First-principles data

Task: estimate the PBEsol ΔSCF on HSE06 geometries result for an O atom (bonded to 3 Zr at 2.04 to 2.48 Å; 2.4 Å from the defect's centre; 3.7 Å into the amorphous Hf0.5Zr0.5O2 from the SiO2/Hf0.5Zr0.5O2 interface nearest the channel's lower face) at an O vacancy (charge 0; 2.8 Å into the amorphous Hf0.5Zr0.5O2 from the SiO2/Hf0.5Zr0.5O2 interface nearest the channel's lower face) in a stack of Hf0.5Zr0.5O2/SiO2 on Si(001) (remark: atoms' shifts narrowly missed their lab check; one small model of the interface; without the defect, a final state kept from drawing electrons into an empty level; a final state kept from drawing electrons into an empty level).
Answer: O 1s binding energy shift with respect to the same atom without the defect -0.05 eV, initial-state contribution to the O 1s core-level shift relative to the same atom without the defect 0.03 eV and final-state relaxation contribution to the O 1s BE shift vs. the same atom with no defect -0.08 eV

Q: What does PBEsol ΔSCF on HSE06 geometries give for an O atom (bonded to 2 Si at 1.61 to 1.62 Å with an angle of 133°; 5.0 Å from the defect's centre; 1.9 Å into the amorphous SiO2 from the interface) at an O vacancy (charge 0; 3.1 Å into the amorphous SiO2 from the interface) in a stack of amorphous Al2O3 on amorphous SiO2 (remark: atoms' shifts narrowly missed their lab check; one small model of the interface; includes this model's interface dipole)?
A: The core-level shift (CLS) of O 1s from its mean binding energy inside the pristine (defect-free) amorphous Al₂O₃ is 0.80 eV, the initial-state (IS) core-level shift ΔE_IS of O 1s, with the mean binding energy inside the defect-free amorphous Al₂O₃ taken as zero is 0.26 eV and the O 1s final-state shift, referenced to the mean peak position in the interior of the pristine amorphous Al₂O₃ is 0.54 eV.

Q: What does LAK ΔSCF on r2SCAN geometries give for the O atom (of those within 4 Å) whose 1s level changes most at an O vacancy (charge +2) in amorphous oxide with a metal composition of In:Ga:Zn = 4:2:3 (remark: not checked against measurements; a learned potential made the glass; without the cell's charged background, about 0.2 eV higher per unit of positive charge; some sites aren't minima in HSE06; some sites include a lasting rearrangement of the glass)?
A: The O 1s XPS binding-energy shift from the element's mean in the defect-free film (24-site average) is 0.45 eV, the XPS binding-energy shift of O 1s from the oxygen average in the defect-free film (lowest value among 24 sites) is -1.02 eV, the O 1s core-level binding energy shift relative to the O average in the defect-free film (maximum over 24 sites) is 1.52 eV, the mean O 1s core-level binding-energy shift over the 5 sites bonded to 2 In, 1 Ga and 1 Zn (relative to the O mean in the defect-free film) is 0.67 eV and the avg. ΔBE(O 1s) (3 sites bonded to 3 In, vs. mean O BE of the defect-free film) is 0.00 eV.

Q: What does RPBE ΔSCF on r2SCAN+rVV10 geometries give for an O atom (bonded to S, and to Si and Ti of the surface) of intact adsorbed SO2 on clean C54-TiSi₂(001) slab (adsorbate coverage of 0.64 per nm²) (remark: not checked against measurements; the thin slab distorts; the surface is metastable, as it has a lower form; at best metastable, as a reacted form is lower)?
A: The ΔBE(O 1s) vs. O bonded to S in SO₂(g) (adsorbate-free surface work function Φ added) is -4.16 eV.